{"compound": "CsBrF6", "space_group": "R-3m", "system": "(11-20) surface, 11.5 Å film", "method": "r2SCAN-L", "CBM depth below vacuum [eV]": 4.33}
{"compound": "CsBr", "system": "(10-10)-oriented slab, approximately 13 Å thick, with Rb on the outermost Cs sites", "method": "r²SCAN", "computed band gap [eV]": 4.62}